Formula & Symmetry & Case & Method & Remark & Result \\
\hline
celestine (strontium sulphate) & #62 & Se-on-S substitution (Se_S), 25% Se & r2SCAN0 & - & calculated max. energy gap near EF 8.248 eV; calculated energy separation between the highest filled and lowest empty states 8.248 eV \\
Zr2TiVN4 & R3m & - & PBEsol & - & density of states N(E) averaged over approximately EF ± 0.2 eV 0.466 states/eV per atom; Hill-averaged shear modulus GH 167.6 GPa; E_Hill 420.4 GPa; stiffness matrix element C11 484.8 GPa; stiffness matrix element C12 157.7 GPa; stiffness matrix element C13 203.7 GPa \\
reidite (zirconium orthosilicate) & #88 & Sb-on-Zr substitution (Sb_Zr), 1 in 4 & LMBJ & - & net spin magnetic moment per cell 1 μ_B; maximum local spin moment 0.344 μ_B \\
TiPd4Au3 & I4/mmm & neutral Au-on-Ti antisite, 32-atom cell, from the pure elements & PET-OMat-S (machine-learned potential) & - & defect formation energy 1.87 eV \\
trirutile zinc tantalate & - & Bi-on-Ta substitution (Bi_Ta), 1 in 8 & PBEsol & - & ΔE_sub 7.52 eV \\
BiInMg2 & #59 & (001) slab, 10.5 Å film & LDA & doubtful: it includes the strain energy of another functional's geometry & surface energy 0.48 J m-2 \\
ordered Sr0.5Ca2.5IrO6 & #1 & - & r2SCAN & - & crystallographic density Dx 5.019 g/cm^3; ⟨dNN⟩ 2.062 Å; a-axis length 6.584 Å; lattice parameter b 6.592 Å; lattice parameter c 6.601 Å; mean Ca–neighbor distance (6 nearest neighbors) 2.361 Å \\
chalcopyrite ZGP & - & Si-on-Zn substitution (Si_Zn), 1 in 8 & r2SCAN+SOC & doubtful & ΔE_sub 2.19 eV \\
AgCu3 & #166 & - & r2SCAN+D3(BJ)-ATM & - & density of states N(E) averaged over approximately EF ± 0.2 eV 0.279 states/eV per atom \\
CaCuLaTe3 & #11 & (010) slab, 8.6 Å film & LDA & doubtful: it includes the strain energy of another functional's geometry & surface energy 0.63 J m-2 \\
LuAg5 & C2/m & - & HSE06 & - & formation energy per atom -0.11 eV atom⁻¹ \\
MoPd12 & #204 & - & PET-OMat-S (machine-learned potential) & without LO-TO splitting & maximum zone-center phonon frequency (no LO-TO splitting) 210 cm⁻¹ \\
α-MoB2 & P6/mmm & N substituting for B, 1 in 16 & r2SCAN & - & a-axis length 3.007 Å; lattice parameter c 3.428 Å; mean dopant-site bond length (CN = 3) 1.651 Å; relative change in volume per atom 2.472 % \\
CuGaV2 & #11 & (010) slab, 7.8 Å film & r2SCAN & - & ⟨dNN⟩ 2.472 Å; extent of the slab's atomic coordinates along the surface normal 6.373 Å; minimum interatomic distance 2.425 Å \\
IrMgSc2 & #123 & (110) slab, 8.8 Å film & PBEsol & - & density of states N(E) averaged over approximately EF ± 0.2 eV 0.780 states/eV per atom \\
C3Cu2S3 & #2 & Bi-on-Cu substitution (Bi_Cu) (site 1 of 3), 12.5% Bi & r2SCAN & - & a-axis length 3.950 Å; lattice parameter b 8.351 Å; lattice parameter c 8.451 Å; mean dopant-site bond length (CN = 4) 2.715 Å; relative change in volume per atom 3.389 % \\